First-principles data

[r2SCAN] TiBr2, V substituting for Ti in a sheet, 12.5% V: work function = 4.17 eV
[rMS-RPBEl] Hf2RuZn (P4/mmm), (110) surface, 13.6 Å film: work function = 4.08 eV
[PBEsol] BaZn₂InSn, slab model of the (100) surface, thickness ≈ 9 Å, indices referred to the ordered cell: work function = 3.59 eV
[optPBE-vdW] Y₆RhZn₅ (Cmmm, #65), (010) slab, film 22.2 angstroms in thickness: work function = 3.68 eV
[r²SCAN+SOC] Hf₅CN₄ (C2/m, #12), (100) slab, film 18.5 angstroms in thickness: work function = 3.92 eV
[r2SCAN] Ti5TaN6 (C2/m), (010) surface, 9.0 Å film: work function = 2.89 eV
[PBEsol] SmVO3 (Pnma), (001) surface, 5.4 Å film: work function = 3.42 eV
[TM] Ra₂LaOsO₆ (Fm3̄m, #225), (110) slab, film 12.2 angstroms in thickness (remark: not the ground state): work function = 2.87 eV
[PBEsol] ThCr2Si2-type BaRu₂As₂ (I4/mmm, #139), (101) slab, film 11.8 angstroms in thickness: work function = 4.29 eV
[N12-SX] KBaBi, slab model of the (112̄0) surface, thickness of about 12 Å, with substitution of the outermost K by Au: work function = 2.87 eV
[PBEsol] Sr₅AgZn₄ (P4/mmm, #123), (101) slab, film 7.5 angstroms in thickness: work function = 3.08 eV
[SOGGA] Fe₄Pt₃Ni (P4/mmm, #123), (110) slab, film 3.8 angstroms in thickness: work function = 4.95 eV
[PBEsol] CrCoP (Pnma, #62), (001) slab, film 6.6 angstroms in thickness: work function = 4.48 eV
[optPBE-vdW] CuPtSb (Cmce, #64), (110) slab, film 9.8 angstroms in thickness: work function = 4.70 eV
[HSE06] MoRhP (Pnma, #62), (010) slab, film 3.9 angstroms in thickness: work function = 4.44 eV
[HSEsol] TaPd₃, slab model of the (101̄0) surface, approximately 14 Å in thickness, {10-10}-oriented in the parent hexagonal frame, nickel in place of the outermost palladium: work function = 4.92 eV